ZrSiO4 in P-6m2 | PBEsol | density: 2.171 g/cc | average nearest-neighbor distance ⟨d_NN⟩: 1.705 Å | lattice parameter a: 5.847 Å | lattice parameter c: 9.471 Å | average distance from the Zr site to its 4 nearest neighbors: 1.946 Å [measured: ZrSiO4 (phase not stated): density 4.6 g/cm³ (tetragonal)]
PdLaRbO3 in Imm2, no. 44 | PBEsol (remark: doubtful) | harmonic mean of the directional hole effective masses: 1.881 m₀
CuAu-ordered In0.5Ga0.5Sb in P-4m2, no. 115 | revTPSS | mean atomic volume: 32 A^3/atom
Ge2BiSbTe5 in R3m, no. 160 | rVV10 | formation energy from the elements: -0.1 eV atom⁻¹